Calculated properties

[r2SCAN+rVV10] a-Ga22Ge15Se63 (remark: a learned potential made the glass; this method failed its lab check; its conductivities tend to be low): Allen–Feldman κ at 600 K = 0.194 W m-1 K-1
[r2SCAN+rVV10] amorphous 45.2SnO2-19In2O3-35.7SiO2 (mol%) (remark: a learned potential made the glass; this method failed its lab check; its conductivities tend to be low): Allen–Feldman κ at 100 K = 0.377 W m-1 K-1, Allen–Feldman κ at 150 K = 0.488 W m-1 K-1, Allen–Feldman κ at 200 K = 0.560 W m-1 K-1, Allen–Feldman κ at 250 K = 0.611 W m-1 K-1, Allen–Feldman κ at 400 K = 0.692 W m-1 K-1, Allen–Feldman κ at 500 K = 0.718 W m-1 K-1
[r2SCAN+rVV10] amorphous 75Al2O3-25Y2O3 (mol%) (remark: a learned potential made the glass; this method failed its lab check; its conductivities tend to be low): Allen–Feldman κ at 100 K = 0.486 W m-1 K-1, Allen–Feldman κ at 150 K = 0.738 W m-1 K-1, Allen–Feldman κ at 200 K = 0.930 W m-1 K-1, Allen–Feldman κ at 250 K = 1.07 W m-1 K-1, Allen–Feldman κ at 400 K = 1.31 W m-1 K-1, Allen–Feldman κ at 500 K = 1.39 W m-1 K-1
[r2SCAN+rVV10] a-As29In17Se54 (remark: a learned potential made the glass; this method failed its lab check; its conductivities tend to be low): Allen–Feldman κ at 600 K = 0.168 W m-1 K-1
[r2SCAN+rVV10] a-Ge31Te56Se13 (remark: a learned potential made the glass; this method failed its lab check; its conductivities tend to be low): Allen–Feldman κ at 600 K = 0.136 W m-1 K-1
[r2SCAN+rVV10] amorphous 40ZnO-39SnO2-21MgO (mol%) (remark: a learned potential made the glass; this method failed its lab check; its conductivities tend to be low): Allen–Feldman κ at 100 K = 0.437 W m-1 K-1, Allen–Feldman κ at 150 K = 0.592 W m-1 K-1, Allen–Feldman κ at 200 K = 0.700 W m-1 K-1, Allen–Feldman κ at 250 K = 0.775 W m-1 K-1, Allen–Feldman κ at 400 K = 0.890 W m-1 K-1, Allen–Feldman κ at 500 K = 0.924 W m-1 K-1
[r2SCAN+rVV10] a-Si72N5H23 (density 2.150 g/cm³) (remark: a learned potential made the glass; this method failed its lab check; its conductivities tend to be low): Allen–Feldman κ at 100 K = 0.347 W m-1 K-1, Allen–Feldman κ at 150 K = 0.448 W m-1 K-1, Allen–Feldman κ at 200 K = 0.507 W m-1 K-1, Allen–Feldman κ at 250 K = 0.544 W m-1 K-1, Allen–Feldman κ at 400 K = 0.595 W m-1 K-1, Allen–Feldman κ at 500 K = 0.609 W m-1 K-1
[r2SCAN+rVV10] amorphous 81.7ZnO·13Ga2O3·5.3In2O3 (remark: a learned potential made the glass; this method failed its lab check; its conductivities tend to be low): Allen–Feldman κ at 600 K = 0.845 W m-1 K-1
[r2SCAN+rVV10] amorphous 63.5SiO2-17.6Na2O-18.8ZrO2 (mol%) (remark: a learned potential made the glass; this method failed its lab check; its conductivities tend to be low): Allen–Feldman κ at 100 K = 0.394 W m-1 K-1, Allen–Feldman κ at 150 K = 0.519 W m-1 K-1, Allen–Feldman κ at 200 K = 0.600 W m-1 K-1, Allen–Feldman κ at 250 K = 0.656 W m-1 K-1, Allen–Feldman κ at 400 K = 0.755 W m-1 K-1, Allen–Feldman κ at 500 K = 0.792 W m-1 K-1
[r2SCAN+rVV10] a-Ge27Si20Te53 (remark: a learned potential made the glass; this method failed its lab check; its conductivities tend to be low): Allen–Feldman κ at 600 K = 0.139 W m-1 K-1
[r2SCAN+rVV10] a-Si90H10 (density 2.199 g/cm³) (remark: a learned potential made the glass; this method failed its lab check; its conductivities tend to be low): Allen–Feldman κ at 600 K = 0.703 W m-1 K-1
[r2SCAN+rVV10] amorphous 70.8Ta2O5-17.9La2O3-11.3ZnO (mol%) (remark: a learned potential made the glass; this method failed its lab check; its conductivities tend to be low): Allen–Feldman κ at 600 K = 0.772 W m-1 K-1
[r2SCAN+rVV10] amorphous In76Si13Sn6W5 oxide (remark: a learned potential made the glass; this method failed its lab check; its conductivities tend to be low): Allen–Feldman κ at 100 K = 0.406 W m-1 K-1, Allen–Feldman κ at 150 K = 0.523 W m-1 K-1, Allen–Feldman κ at 200 K = 0.602 W m-1 K-1, Allen–Feldman κ at 250 K = 0.656 W m-1 K-1, Allen–Feldman κ at 400 K = 0.740 W m-1 K-1, Allen–Feldman κ at 500 K = 0.765 W m-1 K-1
[r2SCAN+rVV10] amorphous 87.6HfO2-12.4Al2O3 (mol%) (remark: a learned potential made the glass; this method failed its lab check; its conductivities tend to be low): Allen–Feldman κ at 600 K = 1.05 W m-1 K-1
[r2SCAN+rVV10] amorphous 34.2Ta2O5-65.8TeO2 (mol%) (remark: a learned potential made the glass; this method failed its lab check; its conductivities tend to be low): Allen–Feldman κ at 100 K = 0.310 W m-1 K-1, Allen–Feldman κ at 150 K = 0.410 W m-1 K-1, Allen–Feldman κ at 200 K = 0.480 W m-1 K-1, Allen–Feldman κ at 250 K = 0.532 W m-1 K-1, Allen–Feldman κ at 400 K = 0.619 W m-1 K-1, Allen–Feldman κ at 500 K = 0.648 W m-1 K-1
[r2SCAN+rVV10] amorphous 78.8SiO2-21.2La2O3 (mol%) (remark: a learned potential made the glass; this method failed its lab check; its conductivities tend to be low): Allen–Feldman κ at 100 K = 0.348 W m-1 K-1, Allen–Feldman κ at 150 K = 0.459 W m-1 K-1, Allen–Feldman κ at 200 K = 0.536 W m-1 K-1, Allen–Feldman κ at 250 K = 0.592 W m-1 K-1, Allen–Feldman κ at 400 K = 0.692 W m-1 K-1, Allen–Feldman κ at 500 K = 0.728 W m-1 K-1
[r2SCAN+rVV10] a-Si0.73Al0.27O0.525N0.893 (remark: a learned potential made the glass; this method failed its lab check; its conductivities tend to be low): Allen–Feldman κ at 100 K = 0.493 W m-1 K-1, Allen–Feldman κ at 150 K = 0.793 W m-1 K-1, Allen–Feldman κ at 200 K = 1.02 W m-1 K-1, Allen–Feldman κ at 250 K = 1.20 W m-1 K-1, Allen–Feldman κ at 400 K = 1.50 W m-1 K-1, Allen–Feldman κ at 500 K = 1.61 W m-1 K-1
[r2SCAN+rVV10] amorphous 87ZrO2·13HfO2 (remark: a learned potential made the glass; this method failed its lab check; its conductivities tend to be low): Allen–Feldman κ at 600 K = 1.22 W m-1 K-1
[r2SCAN+rVV10] amorphous Ge25Sb5Te53S17 (remark: a learned potential made the glass; this method failed its lab check; its conductivities tend to be low): Allen–Feldman κ at 100 K = 0.118 W m-1 K-1, Allen–Feldman κ at 150 K = 0.123 W m-1 K-1, Allen–Feldman κ at 200 K = 0.125 W m-1 K-1, Allen–Feldman κ at 250 K = 0.126 W m-1 K-1, Allen–Feldman κ at 400 K = 0.127 W m-1 K-1, Allen–Feldman κ at 500 K = 0.127 W m-1 K-1
[r2SCAN+rVV10] amorphous 43.1HfO2-19.8Al2O3-37.1SiO2 (mol%) (remark: a learned potential made the glass; this method failed its lab check; its conductivities tend to be low): Allen–Feldman κ at 100 K = 0.344 W m-1 K-1, Allen–Feldman κ at 150 K = 0.490 W m-1 K-1, Allen–Feldman κ at 200 K = 0.599 W m-1 K-1, Allen–Feldman κ at 250 K = 0.681 W m-1 K-1, Allen–Feldman κ at 400 K = 0.825 W m-1 K-1, Allen–Feldman κ at 500 K = 0.874 W m-1 K-1
[r2SCAN+rVV10] a-Si0.95Al0.05O0.752N0.815 (remark: a learned potential made the glass; this method failed its lab check; its conductivities tend to be low): Allen–Feldman κ at 600 K = 1.45 W m-1 K-1
[r2SCAN+rVV10] amorphous 60Al2O3-40SiO2 (mol%) (remark: a learned potential made the glass; this method failed its lab check; its conductivities tend to be low): Allen–Feldman κ at 100 K = 0.521 W m-1 K-1, Allen–Feldman κ at 150 K = 0.816 W m-1 K-1, Allen–Feldman κ at 200 K = 1.04 W m-1 K-1, Allen–Feldman κ at 250 K = 1.21 W m-1 K-1, Allen–Feldman κ at 400 K = 1.49 W m-1 K-1, Allen–Feldman κ at 500 K = 1.58 W m-1 K-1
[r2SCAN+rVV10] amorphous 36.9Ta2O5-29.8TiO2-5Nb2O5-28.4TeO2 (mol%) (remark: a learned potential made the glass; this method failed its lab check; its conductivities tend to be low): Allen–Feldman κ at 100 K = 0.356 W m-1 K-1, Allen–Feldman κ at 150 K = 0.481 W m-1 K-1, Allen–Feldman κ at 200 K = 0.572 W m-1 K-1, Allen–Feldman κ at 250 K = 0.638 W m-1 K-1, Allen–Feldman κ at 400 K = 0.750 W m-1 K-1, Allen–Feldman κ at 500 K = 0.788 W m-1 K-1
[r2SCAN+rVV10] amorphous 89Al2O3-11La2O3 (mol%) (remark: a learned potential made the glass; this method failed its lab check; its conductivities tend to be low): Allen–Feldman κ at 100 K = 0.479 W m-1 K-1, Allen–Feldman κ at 150 K = 0.760 W m-1 K-1, Allen–Feldman κ at 200 K = 0.978 W m-1 K-1, Allen–Feldman κ at 250 K = 1.14 W m-1 K-1, Allen–Feldman κ at 400 K = 1.41 W m-1 K-1, Allen–Feldman κ at 500 K = 1.50 W m-1 K-1
[r2SCAN+rVV10] a-Sb20Ge14Se50S16 (remark: a learned potential made the glass; this method failed its lab check; its conductivities tend to be low): Allen–Feldman κ at 600 K = 0.153 W m-1 K-1
[r2SCAN+rVV10] a-Si0.68Ca0.32O1.264N0.277 (remark: a learned potential made the glass; this method failed its lab check; its conductivities tend to be low): Allen–Feldman κ at 600 K = 1.03 W m-1 K-1
[r2SCAN+rVV10] amorphous H50Si32N18 at 1.859 g/cm³ (remark: a learned potential made the glass; this method failed its lab check; its conductivities tend to be low): Allen–Feldman κ at 600 K = 0.626 W m-1 K-1
[r2SCAN+rVV10] amorphous 64.2SnO2-23.5In2O3-12.3SiO2 (mol%) (remark: a learned potential made the glass; this method failed its lab check; its conductivities tend to be low): Allen–Feldman κ at 100 K = 0.407 W m-1 K-1, Allen–Feldman κ at 150 K = 0.538 W m-1 K-1, Allen–Feldman κ at 200 K = 0.628 W m-1 K-1, Allen–Feldman κ at 250 K = 0.691 W m-1 K-1, Allen–Feldman κ at 400 K = 0.789 W m-1 K-1, Allen–Feldman κ at 500 K = 0.819 W m-1 K-1
[r2SCAN+rVV10] a-Al0.45Sr0.27Si0.23Ba0.05O0.853N0.401 (remark: a learned potential made the glass; this method failed its lab check; its conductivities tend to be low): Allen–Feldman κ at 600 K = 0.896 W m-1 K-1
[r2SCAN+rVV10] amorphous 49.1CaO-22.7Al2O3-28.2SiO2 (mol%) (remark: a learned potential made the glass; this method failed its lab check; its conductivities tend to be low): Allen–Feldman κ at 100 K = 0.487 W m-1 K-1, Allen–Feldman κ at 150 K = 0.676 W m-1 K-1, Allen–Feldman κ at 200 K = 0.800 W m-1 K-1, Allen–Feldman κ at 250 K = 0.884 W m-1 K-1, Allen–Feldman κ at 400 K = 1.02 W m-1 K-1, Allen–Feldman κ at 500 K = 1.06 W m-1 K-1
[r2SCAN+rVV10] a-Sb34As22Se44 (remark: a learned potential made the glass; this method failed its lab check; its conductivities tend to be low): Allen–Feldman κ at 600 K = 0.162 W m-1 K-1
[r2SCAN+rVV10] amorphous 93HfO2-7PbO (mol%) (remark: a learned potential made the glass; this method failed its lab check; its conductivities tend to be low): Allen–Feldman κ at 600 K = 0.952 W m-1 K-1